At the r2SCAN ΔSCF on r2SCAN+rVV10 geometries level, a surface Al atom (bonded to 3 O, and to F of the adsorbate; 0.3 Å above the adsorbate-free surface's top heavy atom) beside reacted WF6 (split into F4W (on Al and O) and 2 × F (on Al)) on pristine (0001) facet of α-phase Al₂O₃ (coverage 0.73 per nm²) (remark: its lab check passed, but had no case like this; its calibration, in a metal, may not carry over; other products may be lower) shows a core-level Al 2p3/2 binding energy (from the vacuum level of the adsorbate-free surface, calibrated to one measured line) of 79.21 eV.

According to RPBE ΔSCF on r2SCAN+rVV10 geometries, a surface Al atom (bonded to 6 Ru and 3 Al, and to Ti of the adsorbate; 0.1 Å below the adsorbate-free surface's top heavy atom; one of 2 alike) beside reacted TiBr4 (split into Br3Ti (on Al and Ru) and Br (on Ru)) on clean RuAl(110) surface (coverage 1.00 per nm²) (remark: its lab check passed, but had no case like this; its calibration, in a metal, may not carry over; other products may be lower) has a core-level Al 2p3/2 binding energy (from the Fermi level, calibrated to one measured line) of 71.96 eV.

According to r2SCAN ΔSCF on r2SCAN+rVV10 geometries, a surface Al atom (bonded to F and 3 N; 1.7 Å below the adsorbate-free surface's top heavy atom; one of 3 alike) beside reacted AlCl3 (split into AlCl2 (on Al and F) and Cl (on Al)) on AlN(0001), with three F for every four top Al atoms (coverage 1.00 per nm²) (remark: its lab check passed, but had no case like this; the slab has an unscreened polarization field; the slab's own field lowers the top's lines by roughly 0.55 eV against the substrate's; its calibration, in a metal, may not carry over; other products may be lower) has a core-level Al 2p3/2 binding energy (from the vacuum level of the adsorbate-free surface, calibrated to one measured line) of 79.68 eV.

According to PBEsol ΔSCF on r2SCAN+rVV10 geometries, a surface Al atom (bonded to 9 Al, and to Al of the adsorbate; 0.1 Å above the adsorbate-free surface's top heavy atom) beside intact adsorbed AlCl3 on bare Al(111) (coverage 0.91 per nm²) (remark: its lab check passed, but had no case like this) has a core-level Al 2p3/2 binding energy (from the Fermi level, calibrated to one measured line) of 72.49 eV and a core-level Al 2p3/2 binding-energy shift (relative to the substrate's own line) of -0.15 eV.

According to PBEsol ΔSCF on r2SCAN+rVV10 geometries, an Al atom (bonded to 3 Cl, and to O of the surface) of intact adsorbed AlCl3 on OH-terminated α-quartz SiO₂(0001) with 9.7 OH nm⁻² as geminal silanols (coverage 0.70 per nm²) (remark: its lab check passed, but had no case like this; its calibration, in a metal, may not carry over) has a core-level Al 2p3/2 binding energy (from the vacuum level of the adsorbate-free surface, calibrated to one measured line) of 80.57 eV.

According to PBEsol ΔSCF on r2SCAN+rVV10 geometries, a surface Al atom (bonded to 6 Ni and 2 Al, and to Cl of the adsorbate; 0.2 Å above the adsorbate-free surface's top heavy atom; one of 2 alike) beside intact adsorbed MoO2Cl2 on clean NiAl(110) surface (coverage 1.08 per nm²) (remark: its lab check passed, but had no case like this; its calibration, in a metal, may not carry over) has a core-level Al 2p3/2 binding energy (from the Fermi level, calibrated to one measured line) of 72.89 eV.

According to PBEsol ΔSCF on r2SCAN+rVV10 geometries, an Al atom (bonded to 3 N of the surface) of reacted AlMe3 (split into Al (on N) and 3 × CH3 (on Si)) on β-Si₃N₄ (0001) surface without adsorbates (coverage 0.67 per nm²) (remark: its lab check passed, but had no case like this; the surface is metastable, as it has a lower form; its calibration, in a metal, may not carry over; other products may be lower) has a core-level Al 2p3/2 binding energy (from the vacuum level of the adsorbate-free surface, calibrated to one measured line) of 80.14 eV.

At the r2SCAN ΔSCF on r2SCAN+rVV10 geometries level, an Al atom (in C2H6Al; bonded to 2 C, and to Cl of the surface) of reacted AlMe3 (split into C2H6AlCl (with Cl from the slab, with no bond to the surface) and CH3 (on Si)) on Cl-terminated Si(111) (one Cl per top-layer Si atom) (coverage 0.87 per nm²) (remark: its lab check passed, but had no case like this; its calibration, in a metal, may not carry over; other products may be lower) shows a core-level Al 2p3/2 binding energy (from the vacuum level of the adsorbate-free surface, calibrated to one measured line) of 79.27 eV.